PBEsol run on Nb6W [C2/m] finished: theoretical band gap = 0.00 eV
optPBE-vdW run on (100)-oriented trirutile LiNbWO6 surface, 4.7 Å film finished: theoretical band gap = 3.69 eV
MACE-MPA-0 (machine-learned potential) run on μ-Ta6Ni7 finished: lowest zone-center optical phonon frequency (negative if imaginary) = 50.88 cm-1
r2SCAN run on Pb4SnSe2Te3 [I4mm], (100) surface, 8.9 Å film finished: theoretical band gap = 0.84 eV
LDA run on SrAl2Ge2O8 [P-3] (remark: doubtful) finished: directional harmonic mean hole mass ⟨1/mh*⟩⁻¹ = 5.334 m₀
r2SCAN run on V4MoCr3 [Pmmm], neutral chromium vacancy (14-fold site), 32-atom cell finished: DOS within ~0.4 eV of EF = 1.009 states/eV per atom
r2SCAN+D3(BJ) run on YbPb [P4/mmm], (101) surface, 11.0 Å film (remark: doubtful: it includes the strain energy of another functional's geometry) finished: surface energy σ = 0.83 J m-2
r2SCAN run on MoNi2, film with its surfaces parallel to the (001) planes, about 11 Å thick finished: vacuum work function = 4.18 eV
PBEsol run on (100)-oriented InGa5N6 surface [C2], 14.6 Å film finished: E_vac − E_VBM = 5.84 eV
r2SCAN run on Y3AgIn5 [P31m], neutral indium vacancy (9-fold site), 27-atom cell finished: DOS within ~0.4 eV of EF = 0.435 states/eV per atom
PBEsol run on CaBi2O6 [P-31m], (11-20) surface, 5.5 Å film finished: theoretical minimum direct band gap = 0.831 eV
r2SCAN run on (10-10)-oriented Zr3IrRh2Zn3 surface [P-62m], 6.3 Å film finished: average nearest-neighbour interatomic distance = 2.610 Å, vertical distance between the film's topmost and bottommost nuclei = 4.492 Å, closest atom–atom distance = 2.544 Å
r2SCAN run on LiNbO3-type MgTiO3 [R3c], Au substituting for Ti, 1 in 8 finished: total spin magnetic moment of the cell = 1 Bohr magnetons, largest local magnetic moment (spin contribution) = 0.404 Bohr magnetons
r2SCAN run on Sr2In2O5, film with its surfaces parallel to the (100) planes, about 14 Å thick (on the ordered crystal's own axes), with Pb for the outermost Sr finished: E_vac − E_CBM = 2.77 eV
r2SCAN run on Cu2O [Pn-3m], Mo substituting for Cu, 1 in 32 finished: total spin magnetic moment of the cell = 5 Bohr magnetons
SG4 run on (110)-oriented TaO2 surface [I4_1/a], 3.4 Å film finished: DOS within ~0.2 eV of EF = 0.501 states/eV per atom
PBEsol run on ordered InP0.4As0.6 [C2] finished: lowest zone-center optical phonon frequency (negative if imaginary) = 60.94 cm-1
r2SCAN+rVV10 run on Cu2CdSnS2Se2 [C2], Ga substituting for Sn, 1 in 4 finished: energy of substitution = -0.66 eV
PBEsol run on Ti8Zn [I4/mmm] finished: cell volume per atom = 16.2 Å³/atom
HSE06 run on V2AuS4 [Imm2], neutral Au-on-S antisite (3-fold site), 35-atom cell, from the pure elements (remark: doubtful: it includes the strain energy of another functional's geometry) finished: ΔEf = 2.02 eV
MACE-MPA-0 (machine-learned potential) run on hexagonal WSi2 [P6222], Bi substituting for Si, 1 in 18 finished: energy of substitution = 4.88 eV
r2SCAN+rVV10 run on Pt2NiGa [P4/mmm], neutral platinum vacancy, 32-atom cell finished: DOS within ~0.4 eV of EF = 0.776 states/eV per atom
HSE06 run on (110)-oriented AuAgIn surface [I4mm], 11.2 Å film (remark: doubtful) finished: vacuum work function = 4.33 eV
LDA run on Cd2InVAs4 [I-4] finished: DOS within ~0.4 eV of EF = 0.295 states/eV per atom
HSE06 run on MgZn5SSe5 [Cm], gallium-for-zinc substitution (site 1 of 5), 1 in 15 (remark: doubtful) finished: energy of substitution = 1.80 eV
r2SCANh run on ordered Hg0.5Zn0.5S [Pm], neutral sulfur vacancy (site 2 of 6), 24-atom cell finished: theoretical widest band gap in the vicinity of the Fermi level = 1.269 eV, theoretical ε(lowest unoccupied) − ε(highest occupied) = 1.269 eV
r2SCAN run on Y4InSe2S [I4/mmm] finished: compression modulus = 74 GPa
HSE06+D3(BJ) run on IrSnSe4 [C2/m], 2D slab, 1 layer finished: theoretical band gap = 0.00 eV
HSE06 run on CsCaInBr6 [P312] finished: theoretical band gap = 4.10 eV
N12 run on ordered Ga0.5Al0.5Sb [C222], tellurium-for-antimony substitution, 16.7% Te finished: DOS within ~0.4 eV of EF = 0.385 states/eV per atom
LDA run on CrS2 [Pa-3], chlorine-for-sulfur substitution, 12.5% Cl finished: DOS within ~0.4 eV of EF = 0.521 states/eV per atom, spin polarization ratio near the Fermi energy = -10.43 %, total spin magnetic moment of the cell = 8.937 Bohr magnetons, largest local magnetic moment (spin contribution) = 2.509 Bohr magnetons
r2SCAN+rVV10 run on Mg3Nb6O11 [P-3m1], Pb substituting for Nb, 1 in 12 finished: theoretical ε(lowest unoccupied) − ε(highest occupied) = 0.046 eV